Calculated properties

Compound, Space group, System, Functional, Remark, Result
"Ge(111), with one H on each top Ge atom", -, "etch step (*Ge)SiH2(OH) + HCl(g) → *GeH + SiH2Cl(OH)(g) (HCl breaking the last Si-Ge back bond), 1.25 nm² cell", transition-state theory on HSE06-D3(BJ)//r2SCAN+rVV10, r2SCAN+rVV10 missed its lab check on barriers, "log10 of the rate of crossing the barrier in s⁻¹ (from the gas at 1 Torr, per free site, 25 °C) -15.5; log10 of the rate of crossing the barrier in s⁻¹ (from the gas at 1 Torr, per free site, 250 °C) -7.8; log10 of the rate of crossing the barrier in s⁻¹ (from the gas at 1 Torr, per free site, 600 °C) -3.6; log10 of the rate constant of crossing the barrier in s⁻¹ (from the adsorbed state, 25 °C) -10.6; log10 of the rate constant of crossing the barrier in s⁻¹ (from the adsorbed state, 250 °C) -0.9; log10 of the rate constant of crossing the barrier in s⁻¹ (from the adsorbed state, 600 °C) 4.3"
reaction Mo((CH3)3CN)2(N(CH3)2)2* → Mo((CH3)3CN)2(N(CH3)2)* + N(CH3)2* on Mo(321) precovered with 5.4 CH3 per nm², -, A = 1.67 nm², optB88-vdW//rev-vdW-DF2, "the same calculation in rev-vdW-DF2 missed its lab check on clean surfaces' barriers; the barrier may be far too high, as the path may not begin at the reactant's lowest pose; the saddle has no imaginary mode on a rigid slab; the layer rearranges into a higher form than its reference, and a lower one may exist; the search may have missed a lower arrangement of the layer", "energy of the transition state relative to the gas-phase reactant -0.96 eV; energy of the transition state less that on the clean surface, both relative to the gas 3.42 eV"
"Hf0.5Zr0.5O2:Be (Pca2₁, 3.12% cation-site substitution, 1.56% of O sites vacant for charge balance)", -, "epitaxially strained to the (111) plane of the polar phase at +2% biaxial strain, in its own lowest-energy orientation, single Zr16Hf15BeO63 SQS", DFT (r2SCAN), not checked against measurements, energy relative to the polar Pca21 film 0.0 meV per formula unit
amorphous indium gallium zinc oxide with an atomic ratio of In:Ga:Zn = 2:3:1, -, "O atom (bonded to 2 In, 1 Ga and 1 Zn; to 1 In, 2 Ga and 1 Zn without the defect; 3.51 Å from the defect) at interstitial H (charge +1; as a hydroxyl; nearest metals Ga at 2.5 Å, In at 2.6 Å, Zn at 2.7 Å, In at 2.8 Å and Ga at 2.8 Å)", DFT (r2SCAN), such values missed their lab check; a learned potential made the glass, quadrupole coupling C_Q of ¹⁷O -3.09 MHz; field-gradient asymmetry η 0.75
rutile (titanium dioxide), -, "F substitutional on O, spin state with total moment 0 μB for defect charge +1 and 1 μB for defect charge 0", DD-r2SCAN, "depends on the cell's size; from an extrapolated curve; such barriers missed their lab check, and real ones can be far lower", classical capture barrier from the configuration-coordinate curves (electron capture at charge +1) 0.10 eV; Marcus capture barrier (electron capture at charge +1) 0.10 eV
"W_6/SiO2(101) (α-cristobalite, 2.4 OSiMe3 nm⁻², 2.4 OH nm⁻²)", -, "most favorable adsorption geometry found, cluster unreacted with the surface", HSE06+D3(BJ)//r2SCAN+rVV10, the same calculation in r2SCAN+rVV10 missed its lab check; may include a change of the surface itself; an atom lies within the surface; includes the cost of raising sunken adatoms to the surface; rests on an intact structure that is metastable against reacting with the surface, binding energy per atom against isolated adatoms (positive if bound) 3.80 eV
regular Al–O bond near the SiO2/Al0.25Ga0.75N interface on the polar faces, -, "0.1 Å into the amorphous SiO2 from interface 1, the metal face, (0001), of Al0.25Ga0.75N against SiO2, total charge 0, reaction: Al-O + H2O → Al-OH + H-O", r2SCAN+rVV10 + transition-state theory with a kT/h prefactor, one path at one site in one model; may include a change elsewhere in the stack; not checked against measurements, log10 of the zero-point-corrected forward rate per second (at 125 °C) -17.0; log10 of the zero-point-corrected forward rate per second (at 400 °C) -4.6
Rh(100): cyclo[CH(O)CHCHCH2CHCH]* → cyclo[CH(O)CHCHCHCHCH]* + H*, -, -, rev-vdW-DF2, this method missed its lab check, activation barrier from the adsorbed reactant 0.50 eV
NbAl3, I4/mmm, D022 structure, DFT (r2SCAN), -, Bader charge of Al (on the site beside 8 Al and 4 Nb) 0.15 e
aluminum nitride, -, "Pd substitutional on Al, -2 charge state, S = 1/2, symmetry close to Cs", PBEsol on HSE06 geometries, -, net spin on all the Al atoms 0.05 electrons; net spin on all the N atoms 0.36 electrons; net spin on all the Pd atoms 0.59 electrons
"single Bi atom adsorbed at an A-type, square-microfaceted step of Ni(111)", -, -, transition-state theory on RPBE, "the same calculation in r2SCAN+rVV10 missed its lab check on barriers; the prefactor is assumed, and may be tenfold off", rate per path of descending the step by exchange (25 °C) 39000 s⁻¹; rate per path of descending the step by exchange (100 °C) 1.2e+06 s⁻¹; rate per path of descending the step by exchange (250 °C) 6.1e+07 s⁻¹; rate per path of descending the step by exchange (400 °C) 5.4e+08 s⁻¹
gallium arsenide, -, "Pd substitutional on Ga, charge -1, spin 1, about C3v symmetry, nucleus: As with 3 Ga at 2.42 to 2.45 Å and 1 Pd at 2.44 Å, 2.44 Å from the atom with the most spin, mean of 3 alike", hybrid DFT (HSE06), the ground state is unsure; sensitive to the k-mesh, quadrupole coupling eQVzz/h of ⁷⁵As -19.9 MHz; field-gradient asymmetry η 0.41; net spin on the atom (in its Voronoi cell) 0.223 electrons; net s spin on the atom (in its PAW sphere) 0.014 electrons; net p spin on the atom (in its PAW sphere) 0.106 electrons; net d spin on the atom (in its PAW sphere) 0.001 electrons
substitutional germanium on an tantalum site in a-Ta75Si25, -, site average, PBEsol on r2SCAN geometries, not checked against measurements; a learned potential made the glass, substitution energy (against bulk Ge and bulk Ta) 0.20 eV
oxidation of the Ge–Si bond in the SiGe cluster model Ge(SiH3)(OH)F-SiH3 by H2O2 in aqueous solution, -, "explicit solvation by 3 extra waters, 1 molar etchant, oxidation in more than one elementary step", PBE0-D3(BJ)/SMD//B3LYP-D4, "this method missed its lab check; the change with temperature is unreliable; rough, as its top isn't a saddle; ωB97M-V's barriers for Ge and SiGe are far above those from measured etch rates", "log10 of the Eyring rate per bond in s⁻¹ (80 °C, 1 mol/L of etchant) 1.3"
amorphous indium gallium zinc oxide with an atomic ratio of In:Ga:Zn = 1:1:4, -, "13 non-hydroxyl O atoms (those within 4 Å of the defect) at interstitial H (charge +1; as a hydroxyl; nearest metals Zn at 2.3 Å, Ga at 2.6 Å, Ga at 2.7 Å, In at 2.9 Å and Zn at 2.9 Å)", DFT (r2SCAN), "not checked against measurements; a learned potential made the glass; without the cell's charged background, about 0.2 eV higher per unit of positive charge", mean initial-state O 1s binding-energy shift (relative to the same atoms without the defect) 0.10 eV
amorphous Ga-Zn oxide (Ga:Zn = 2:1), -, "O atom (bonded to 2 Ga and 1 Zn; 3.02 Å from the defect) at an O vacancy (charge +2; the missing O was bonded to 2 Ga and 2 Zn; nearest metals Ga at 2.2 Å, Zn at 2.4 Å, Ga at 2.4 Å, Zn at 2.7 Å and Zn at 2.8 Å)", DFT (r2SCAN), "not checked against measurements; a learned potential made the glass; without the cell's charged background, about 0.2 eV higher per unit of positive charge; with the core hole its sign may differ", initial-state O 1s binding-energy shift (relative to its element's mean in the defect-free film) 0.15 eV; initial-state O 1s binding-energy shift (relative to the same atom without the defect) 0.12 eV
amorphous In-Ga-Zn oxide (In:Ga:Zn = 3:1:1), -, "Zn atom (with a share of the trapped electrons; neighbours O at 1.95 and 2.04 Å; H at 1.68 Å; nearest metal In at 2.57 Å; 1.68 Å from the defect) at an O vacancy holding one H (charge -1; as H on metal; the missing O was bonded to 2 In and 2 Zn; nearest metals Zn at 1.7 Å, Zn at 1.9 Å, In at 2.4 Å, Zn at 2.5 Å and Ga at 3.2 Å)", DFT (r2SCAN), "such values missed their lab check; a learned potential made the glass; it may ionize in a larger cell; metals trap two of the electrons, and in HSE06 such forms are almost never as stable as charge +1; includes a lasting rearrangement of the glass", quadrupole coupling C_Q of ⁶⁷Zn -13.6 MHz; field-gradient asymmetry η 0.42
Sn adatom on Os(0001), -, -, r2SCAN+rVV10, this method missed its lab check on metal adatoms, adsorption energy from the free atom (negative if bound) -4.803 eV
"cubic SiC (3C, F-43m) doped with 7.6×10²⁰ cm⁻³ S (1.56% of the Si sites)", -, "ordered neutral dopants, r2SCAN lattice parameters of the pristine host, site symmetry -43m, spin-orbit coupling neglected", TASK on r2SCAN geometries, "not checked against measurements; another form is close in energy, and other methods may prefer it", Fermi level above the conduction band edge (undoped host with as many electrons in jellium) 0.691 eV
tungsten disilicide, #139, tungsten-on-silicon-site plus silicon monovacancy pair, RPBE, the same calculation in r2SCAN missed its lab check on diffusion in compounds; uses lower magnetic states in which it wasn't relaxed, migration barrier (in the basal plane) 1.12 eV
amorphous oxide of Ga and Zn in the atomic ratio 1:2, -, "Ga atom (bonded to 4 O; 3.76 Å from the defect) at an O vacancy holding two H (charge 0; as two H on metals; the missing O was bonded to 4 Zn; nearest metals Zn at 1.6 Å, Zn at 1.8 Å, Zn at 2.3 Å, Zn at 2.6 Å and Zn at 3.4 Å)", HSE06 on r2SCAN geometries, such values missed their lab check; a learned potential made the glass, quadrupole coupling C_Q of ⁷¹Ga 16.8 MHz
gaseous SiH3(NEt2), -, name: (diethylamino)silane, G0W0@ωB97X-D3(BJ)//ωB97X-D3(BJ), -, "binding energy of occupied level 7 (counted from the highest, with levels of like energy grouped) 14.6 eV; binding energy of occupied level 8 (counted from the highest, with levels of like energy grouped) 14.6 eV; binding energy of occupied level 9 (counted from the highest, with levels of like energy grouped) 16.1 eV; binding energy of occupied level 10 (counted from the highest, with levels of like energy grouped) 16.3 eV; binding energy of occupied level 11 (counted from the highest, with levels of like energy grouped) 17.9 eV; binding energy of occupied level 12 (counted from the highest, with levels of like energy grouped) 19.4 eV"
"m-ZrO2(001), clean surface", -, "etch step F2(g) → 2 F (each on 2 Zr), with the surface's Zr-O and O-O formed, and Zr-O parted (F2 breaking its F-F bond), cell area 1.07 nm²", ωB97M-V//r2SCAN+rVV10, "not checked against measurements; other bonds change too; the surface is metastable, as it has a lower form", reaction energy (from the separated reactants to the product) -6.25 eV
adsorbate-free Ru (0001) facet, -, "C atom (bonded to H and 2 C, and to Ru of the surface; one of 4 alike) of intact adsorbed benzotriazole, surface coverage 0.99 nm⁻²", PBEsol ΔSCF on r2SCAN+rVV10 geometries, not checked against measurements, "core-level C 1s binding-energy shift (relative to C bonded to H and 2 C in gaseous benzotriazole, a mean over 4 such atoms, after adding the adsorbate-free surface's work function) -1.12 eV"
initially unpassivated aluminum (100) surface with sulfur adsorbed to an areal density of 3.1 atoms/nm², -, cell area 1.27 nm², r2SCAN+rVV10, "a rebuilt layer, which a real surface needn't reach", mean Bader charge before the modification (surface Al bonded to 1 S of the added atoms) 0.00 e; mean Bader charge after the modification (surface Al bonded to 1 S of the added atoms) 0.53 e; mean length of the intact back bonds to Al before the modification (surface Al bonded to 1 S of the added atoms) 2.839 Å; mean length of the intact back bonds to Al after the modification (surface Al bonded to 1 S of the added atoms) 2.911 Å
zinc-blende SiGe, #216, "Ni substitutional on Si, ordered phase of the alloy, minimum-energy defect configuration at each q", DD-r2SCAN, not checked against measurements, "lowest principal value of the elastic dipole (positive if it expands the crystal) (charge +1, Fermi level at the valence band top) -4.6 eV; middle principal value of the elastic dipole (positive if it expands the crystal) (charge +1, Fermi level at the valence band top) -4.6 eV; highest principal value of the elastic dipole (positive if it expands the crystal) (charge +1, Fermi level at the valence band top) 2.1 eV"
amorphous indium gallium zinc oxide with an atomic ratio of In:Ga:Zn = 3:2:1, -, "Zn atom (bonded to 4 O; 3.46 Å from the defect) at an O vacancy holding one H (charge +1; as H on metal; the missing O was bonded to 2 In and 1 Ga; nearest metals In at 1.9 Å, In at 2.1 Å, Ga at 2.7 Å, Ga at 3.1 Å and Ga at 3.4 Å)", LAK on r2SCAN geometries, such values missed their lab check; a learned potential made the glass, quadrupole coupling C_Q of ⁶⁷Zn 23.2 MHz
amorphous InGaZnO4 (a-InGaZnO4), -, "Zn atom (neighbours O at 1.96, 2.12 and 2.15 Å; H at 1.78 Å; nearest metal Zn at 2.51 Å; 1.56 Å from the defect) at an O vacancy holding one H (charge -1; as H on metal; the missing O was bonded to 1 Ga and 3 Zn; nearest metals Zn at 1.6 Å, Zn at 1.8 Å, Ga at 1.9 Å, Zn at 2.0 Å and In at 3.4 Å)", r2SCAN ΔSCF, "not checked against measurements; a learned potential made the glass; metals trap two of the electrons, and in HSE06 such forms are almost never as stable as charge +1; without the cell's charged background, about 0.2 eV higher per unit of positive charge", core-level Zn 2p binding-energy shift (relative to its element's mean in the defect-free film) 0.01 eV
F-43m phase of ZnTe with Cl-for-Te substitution at 6.25% of the Te positions (doping level 1.1×10²¹ cm⁻³), -, "ordered neutral dopants, r2SCAN+rVV10 lattice parameters of the pristine host, spin-orbit coupling neglected", TASK on r2SCAN geometries, the same calculation in HSE06 missed its lab check, calculated change in the band gap on doping (between the host-like band edges) -0.258 eV
gaseous SH(OMe), -, name: hydrido(methoxo)sulfur, binary-encounter-Bethe (BEB) theory on G0W0 levels//ωB97X-D3(BJ), not checked against measurements, total electron-impact ionization cross section at 70 eV 8.73 Å²; total electron-impact ionization cross section at 100 eV 8.52 Å²; total electron-impact ionization cross section at 200 eV 6.79 Å²; total electron-impact ionization cross section at 500 eV 3.99 Å²; total electron-impact ionization cross section at 1000 eV 2.42 Å²
rhombohedral lanthanum aluminate, -, Si substitutional on O, r2SCAN with HSE06 band edges, not converged with the cell's size; r2SCAN misplaces the host's 4f levels; a charge may not be stable; the host's gap may be too narrow, transition level above valence band (-1/-2) 4.14 eV; transition level below conduction band (-1/-2) 1.18 eV
zirconium silicate, #141, "Y substitutional on Zr next to a P substitutional on Si, charge +1, spin 1/2, about Cs symmetry, nucleus: O with 1 Si at 1.60 Å and 2 Zr at 2.15 to 2.30 Å, 2.67 Å from the atom with the most spin, mean of 2 alike", PBEsol on HSE06 geometries, "the sign means little, as η is near 1", quadrupole coupling eQVzz/h of ¹⁷O -1.84 MHz